NbTiSr2O6 [P4/mmm, tetragonal], +1.5% biaxial (001) strain at constant perpendicular cell length by DFT-PBE -> density of states within about 0.2 eV of the Fermi level 0.207 states/eV per atom
Hf3Zr2N5 [R-3m], +2% biaxial strain in the (0001) plane by DFT-PBE (remark: doubtful) -> energy relative to the unstrained cell 12.43 meV/atom
Pb3Si5 [Amm2, orthorhombic], +3.6% shear deformation between [001] and [010] by DFT-PBEsol -> mean distance to the nearest neighbour 2.479 Å, shortest distance from Si to its first shell of neighbours 2.368 Å, longest distance from Si to its first shell of neighbours 2.765 Å
Bi2CoAlO6 [R3] by DFT-PBEsol -> volume 10.9 Å³/atom
InAl3P4 [Amm2, orthorhombic] by DFT-PBE -> lowest optical phonon at the zone centre (negative if imaginary) 67.95 cm⁻¹, mean electronic relative permittivity 8.760
TiS3 [P2_1/m, monoclinic], -1.5% isotropic strain within the (001) plane by DFT (LDA) -> calculated band gap 0.00 eV [observed: unstrained TiS3 (P21/m): band gap 1.3 eV]
In3Sc4N7 [C2/m, monoclinic] by DFT-PBE -> shortest distance from N to its first shell of neighbours 2.205 Å, longest distance from N to its first shell of neighbours 2.363 Å
Au5HI4 [I4/mmm, tetragonal] by PET-OMat-S (machine-learned potential) (remark: doubtful: it includes the strain energy of another functional's geometry) -> formation energy 0.00 eV/atom
Pb2SSe [R-3m, rhombohedral] by PET-OMAD-S (machine-learned potential) -> volume 27.1 Å³/atom
MoSi2-type CuHf2 [I4/mmm, tetragonal] by SevenNet-l3i5 (machine-learned potential) -> lowest optical phonon at the zone centre (negative if imaginary) 96.52 cm⁻¹
Ti2ZrHfN4 [Pmmm, orthorhombic], -1.2% isotropic strain within the (100) plane by SevenNet-l3i5 (machine-learned potential) -> energy relative to the unstrained cell 4.876 meV/atom, mean in-plane stress, positive in tension -6.025 GPa
hcp Ni [P63/mmc] by DFT (LDA) (remark: doubtful) -> mean Fermi velocity 1.976 10⁵ m/s
ScB2N3 [P-3m1, trigonal], at the lattice parameters of AlB2N3 by rev-vdW-DF2 (remark: doubtful) -> density of states within about 0.4 eV of the Fermi level 0.316 states/eV per atom
matlockite-type BaFCl by DFT-PBE -> static dielectric constant 10.0
Mo3Hf3C2N4 [P3m1, trigonal] by PET-MAD-S 1.6 (machine-learned potential) -> lowest optical phonon at the zone centre (negative if imaginary) 64.49 cm⁻¹
zinc-blende CdSe [F-43m], +1.5% biaxial strain in the (111) plane by PBEsol0 -> calculated smallest direct gap 1.674 eV [observed: unstrained CdSe (sphalerite, F-43m): band gap 1.7 eV (300 K, direct)]